Simulation summary

DFT-PBEsol run on Zr2CoGe(100) surface (space group P2_1/m, monoclinic), t_film = 10.1 Å finished: density of states within about 0.2 eV of the Fermi level = 0.832 states/eV per atom
DFT-r2SCAN run on WRu3Ge4 (space group R3, rhombohedral) finished: lattice constant a = 6.924 Å, lattice constant c = 8.441 Å, density = 11.05 g/cm³, mean distance to the nearest neighbour = 2.451 Å, mean distance from W to its 13 nearest neighbours = 2.796 Å
DFT-HSE06 run on GaAl3P3Sb (space group R3m), As substituting for P, 16.7% As finished: lattice constant a = 8.021 Å, lattice constant c = 9.814 Å, mean distance from the doped site to its 4 nearest neighbours = 2.463 Å, change in volume per atom = 1.412 %
DFT (LDA) run on Ni6Cu3Sn2Sb(10-10) surface (space group P-3m1, trigonal), t_film = 10.8 Å finished: density of states within about 0.2 eV of the Fermi level = 0.637 states/eV per atom
DFT-HSE06 run on Ru4NiSi5(100) surface (space group C2/m, monoclinic), t_film = 11.7 Å finished: computed band gap = 0.00 eV
DFT-PBEsol run on ScAuSnS2Se(010) surface (space group Cmcm, orthorhombic), t_film = 14.0 Å finished: electron affinity = 4.06 eV
r2SCAN+rVV10 run on TiNiCu4Al2 (space group Pmmm, orthorhombic) finished: density of states within about 0.4 eV of the Fermi level = 0.534 states/eV per atom
HISS run on ScAgSnS3(010) surface (space group Cmcm, orthorhombic), t_film = 6.8 Å finished: computed smallest direct gap = 2.851 eV